Task: estimate the HSE06 on r2SCAN+rVV10 geometries result for Li and P co-doped wurtzite AlN (4.17% and 4.17% of cation sites, respectively) (stress-free, single Al44Li2P2N48 special quasirandom structure, collective polarization reversal through the hexagonal-BN-like intermediate).
Answer: calculated band gap (at the transition state) 3.65 eV

Task: estimate the rev-vdW-DF2 result for a bilayer of GaSe-type GaInSe2 (Se-In-Ga-Se from the bottom) on GaSe-type GaInSe2 (Se-Ga-In-Se from the bottom) in AbbA BccB stacking (stacking listed bottom to top, anions in uppercase) (remark: not checked against measurements).
Answer: calculated band gap 0.96 eV

Q: What does HSE06 on r2SCAN+rVV10 geometries give for a 5-layer stack of H-MoTe2 in AbA BcB AbA BcB CaC stacking (sites lettered from the bottom, anions in capitals) (remark: not checked against measurements)?
A: The calculated band gap is 1.33 eV.